DFT results

According to DFT (PBEsol), the (11-20) surface of Cu2HfP2 [P-3m1] (9.4 Å film) has a density of states within about 0.2 eV of the Fermi level of 0.191 states/eV per atom.
According to SevenNet-l3i5 (machine-learned potential), the (100) surface of ScMnSi [P4/nmm] (7.5 Å film) has a surface energy of 1.9 J/m².
According to r²SCAN+rVV10, As substituting for Se in W2SeTe3 [P-3m1] (1 in 8) (remark: doubtful: the moment doesn't fit the electron count, so bands are partly filled on this k-mesh) has a net spin moment of the cell of 0.778 μB and a largest spin moment on one atom of 0.118 μB.
At the BEEF-vdW level, a (001)-oriented surface of monoclinic MgRuO4 (magnesium ruthenium oxide) [P2/c] (5.0 Å slab) shows a density of states within about 0.2 eV of the Fermi level of 0.536 states/eV per atom.
At the GAM level, a neutral I-on-Ge antisite in KGeO6I [P312] (54-atom cell) (remark: doubtful: the moment doesn't fit the electron count, so bands are partly filled on this k-mesh) shows a net spin moment of the cell of 0.694 μB and a largest spin moment on one atom of 0.035 μB.
At the DFT (PBEsol) level, monoclinic Ru-Ag-Cu-Ni compound Ru4Ag2Cu5Ni [Cm] shows a density of states within about 0.4 eV of the Fermi level of 1.165 states/eV per atom and an energy of mixing from Ru2AgCu3 and Ru2AgNi3 in the Amm2 structure of 1.867 meV/atom.
According to BEEF-vdW, the (311) surface of Pt [Fm-3m] (3.5 Å film) has a surface energy of 1.8 J/m². Experimentally, Pt (Fm-3m) has a mean surface energy of 2.28 J/m² (solid at melting point).
At the DFT (PBEsol) level, a (010)-oriented surface of orthorhombic ZrNbSi (zirconium niobium silicide) [Pnma] (3.6 Å slab) shows a surface energy of 2.4 J/m².
At the PBEsol+D3(BJ) level, the (100) surface of MgZnO2 [P-4m2] (11.3 Å film) shows an ionization energy of 5.5 eV.
According to HSE12s, a (001)-oriented surface of orthorhombic Pt6Ni5P (platinum nickel phosphide) [Immm] (11.5 Å slab) has a computed band gap of 0.0 eV.
According to vdW-DF2, a neutral La vacancy in LaNiGeN [P4/nmm] (32-atom cell, from the pure elements) (remark: doubtful: it includes the strain energy of another functional's geometry) has a formation energy of 3.6 eV.
According to HISS, the (100) surface of Sr2Ag2Ga [C2/c] (20.0 Å film) (remark: doubtful: it includes the strain energy of another functional's geometry) has a surface energy of 0.5 J/m².
At the r²SCAN+SOC level, the (010) surface of SrZn2F6 [C2/m] (6.0 Å film) shows an ionization energy of 7.4 eV.
According to r²SCAN+rVV10, the (100) surface of TlSe-type InGaTe2 [I4/mcm] (16.5 Å film) has a surface energy of 0.3 J/m².
According to DFT (PBEsol), Cr at the Ta position in monoclinic Ta-Au compound TaAu4 [C2/m] (on 1 of 6 sublattice sites) has a density of states within about 0.4 eV of the Fermi level of 0.581 states/eV per atom, a spin polarisation near the Fermi level of 6.94 %, a net spin moment of the cell of 4.415 μB and a largest spin moment on one atom of 3.755 μB.
According to r2SCAN meta-GGA, CuGe2P3 [Imm2] has a density of states within about 0.2 eV of the Fermi level of 0.046 states/eV per atom.
At the r²SCAN+D3(BJ)+SOC level, the (100) surface of HfIrGe [Pnma] (9.7 Å film) shows a work function of 3.2 eV.
At the TASK level, neutral H in an interstitial position in rhombohedral SrRhF6 (strontium rhodium fluoride) [R-3m] (24-atom host supercell) shows a density of states within about 0.4 eV of the Fermi level of 0.472 states/eV per atom, a spin polarisation near the Fermi level of -63.02 %, a net spin moment of the cell of 2 μB and a largest spin moment on one atom of 0.701 μB.
According to HSE12s+SOC, S at the Se position (next to 2 Pt and 1 Sn) in monoclinic SnPtSe4 (tin platinum selenide) [C2/m] (on 1 of 24 sublattice sites) has a computed widest gap near the Fermi level of 0.959 eV and a computed gap between filled and empty levels of 0.959 eV.
At the vdW-DF-cx level, neutral antisite Nb on the W sublattice in cubic Nb-W-Al compound Nb6WAl [Pm-3] (32-atom host supercell) shows a density of states within about 0.4 eV of the Fermi level of 0.877 states/eV per atom.
According to HISS, the (100) surface of Cd2SnSiP4 [I-4] (8.6 Å film) has an ionization energy of 5.6 eV.
At the r²SCAN+rVV10 level, Pb5SnSe6 [Amm2] (remark: doubtful) shows a hole mass (harmonic mean over directions) of 0.230 m_e.
At the rMS-RPBEl level, rhombohedral Sc-Pd-Sn compound Sc2Pd2Sn [R-3m] (remark: doubtful: it includes the strain energy of another functional's geometry) shows a formation energy of -0.9 eV per atom.
At the r²SCAN50 level, As substituting for Se in Zn3SSe2 [I-4m2] (1 in 10) shows a computed gap between filled and empty levels of 3.012 eV, a net spin moment of the cell of 1 μB and a largest spin moment on one atom of 0.327 μB.
At the DFT-LDA level, a sheet of Sc2O2ClBr [Pmm2] (1 layer) (remark: doubtful) shows an electron affinity of 4.4 eV.
At the r²SCAN+rVV10 level, a neutral vacant Mg site (site 1 of 3) in monoclinic Mg3CdZn2Te6 (magnesium cadmium zinc telluride) [Cm] (36-atom cell, chemical potentials of the pure elements) shows a formation energy of 4.1 eV.
At the mBEEF level, HfTiNi2Ge2 [Cm] shows a computed band gap of 0.6 eV.
According to MVS, tetragonal Ta-Co-Ni compound TaCoNi [I4mm] has a magnetic moment of 0.2 μB per atom.
According to DFT-LDA, orthorhombic ScTaC2 (scandium tantalum carbide) [Pmmn] has a formation energy of -0.8 eV per atom.
At the TASK level, a (111)-oriented cubic At6 Cs2 Po1 surface [Fm-3m] (6.9 Å slab) shows an ionization energy of 5.8 eV.
According to DFT (PBEsol), a (100)-oriented famatinite-type In0.25Ga0.75N surface (11.6 Å slab) has an electron affinity of 4.1 eV.
At the HSE06 hybrid DFT level, Si substituting for Ga in AuGa2Se4 [P-42m] (1 in 8) shows a density of states within about 0.4 eV of the Fermi level of 0.369 states/eV per atom.